Calculated properties

We ran r2SCAN on ZrNbAs (Pnma) and found that its shear modulus is 92.8 GPa, its Young's modulus is 235 GPa, its Poisson ratio is 0.26, its density is 7.85 g/cm³, its hydrostatic bulk modulus is 166 GPa and its universal anisotropy index is 0.36.
When AsTe2 (P21) is calculated with r2SCAN+rVV10, the mean Bader basin volume (As) is 23.2 Å³ and the mean Bader basin volume (Te) is 34.9 Å³.
When Tl3MnO6 (R-3) is calculated with r2SCAN, the energy of formation is -1.09 eV/atom.
When LaMo2B6 (Immm) is calculated with r2SCAN, the unscreened plasma energy of free electrons is 4.58 eV, the least unscreened plasma energy over polarisations is 4.22 eV, the lowest plasmon is 20.65 eV, the plasmonic quality −ε1/ε2 at 633 nm is 0.26, the sunlight absorbed by an opaque piece is 42 % and the daylight through a 10 nm film is 30 %.
We ran r2SCAN shifted to the HSE06 gap on hilgardite-type Pb2B5O9I and found that its refractive index at 589 nm (along a) is 2.13, its refractive index at 589 nm (along b) is 2.20 and its refractive index at 589 nm (along c) is 1.97.
When ordered Sr0.75Ca0.25O (Cmmm) is calculated with r2SCAN, the electrons per atom (filled shells, O 2p) is 5.4 and the band centre from the valence band top (filled shells, O 2p) is -0.86 eV.
We ran r2SCAN on YIrPO (P4/nmm) and found that its interband ε2 (3 eV) is 9.0 and its interband ε2 (5 eV) is 5.5.
When Hf2ZrGeO8 (I-42m) is calculated with r2SCAN, the r2SCAN gap without the coupling is 4.82 eV.
We ran r2SCAN on Zr2IrAl3 (P63/mmc) and found that its states at the Fermi level per eV per atom of its element (Zr 4d) is 0.89, its states at the Fermi level per eV per atom of its element (Ir 5d) is 0.58 and its states at the Fermi level per eV per atom of its element (Al 3p) is 0.18.
We ran r2SCAN on SrSc2F8 (C2/m) and found that its field gradient Vzz (Sr) is 2.43 ×10²¹ V/m², its field gradient's asymmetry (Sr) is 0.54, its quadrupole coupling size (Sr) is 17.9 MHz, its highest NQR line (Sr) is 2.92 MHz, its field gradient Vzz (Sc) is 1.72 ×10²¹ V/m² and its field gradient's asymmetry (Sc) is 0.05.
When Ni3VSe3S (R3m) is calculated with r2SCAN, the shear modulus is 23.2 GPa, the Young's modulus is 59.6 GPa, the Poisson ratio is 0.28, the density is 5.28 g/cm³, the hydrostatic bulk modulus is 45.8 GPa and the universal anisotropy index is 0.49.
We ran r2SCAN+rVV10 on CeGaTe2 (P21/m) and found that its mean Bader charge (Ce) is 1.61 e, its mean Bader charge (Ga) is 0.28 e and its mean Bader charge (Te) is -0.95 e.